Calculated properties

1. La2Pd5Cu5 (Pmmm): DFT-r2SCAN electron occupation of the 3d subshell per copper atom 9.7, centroid of the occupied Cu 3d PDOS (EF = 0) -2.88 eV
2. BaCd2(AsO4)2 (R-3): DFT-r2SCAN electron occupation of the 5p subshell per barium atom 6.0, band center ε_5p − E_VBM of occupied Ba states -10.24 eV, electron occupation of the 4d subshell per cadmium atom 9.9, band center ε_4d − E_VBM of occupied Cd states -6.37 eV, electron occupation of the 4s subshell per arsenic atom 0.5, band center ε_4s − E_VBM of occupied As states -8.19 eV
3. BaHfWN4 (P21/m): DFT-r2SCAN electron occupation of the 2p subshell per nitrogen atom 4.2, band center ε_2p − E_VBM of occupied N states -2.38 eV
4. La3NiGa5 (P-62m): DFT-r2SCAN electron occupation of the 4s subshell per gallium atom 1.1, centroid of the occupied Ga 4s PDOS (EF = 0) -6.07 eV, electron occupation of the 4p subshell per gallium atom 2.1, centroid of the occupied Ga 4p PDOS (EF = 0) -2.33 eV
5. ZrBr2Cl6 (C2/c): r2SCAN+rVV10 electron occupation of the 4d subshell per zirconium atom 2.4, electron occupation of the 4p subshell per bromine atom 4.9, band center ε_4p − E_VBM of occupied Br states -1.94 eV, electron occupation of the 3p subshell per chlorine atom 5.3, band center ε_3p − E_VBM of occupied Cl states -2.80 eV
6. AgTaO(SeO3)2 (Cmcm): r2SCAN+rVV10 electron occupation of the 2p subshell per oxygen atom 4.8, band center ε_2p − E_VBM of occupied O states -3.91 eV
7. Pb2V2O5(SeO3)2 (P-1): DFT-r2SCAN electron occupation of the 4p subshell per selenium atom 2.1, band center ε_4p − E_VBM of occupied Se states -4.82 eV, electron occupation of the 2p subshell per oxygen atom 4.8, band center ε_2p − E_VBM of occupied O states -2.67 eV
8. PbSn2Cl6 (P21/c): r2SCAN+rVV10 electron occupation of the 3p subshell per chlorine atom 5.4, band center ε_3p − E_VBM of occupied Cl states -2.22 eV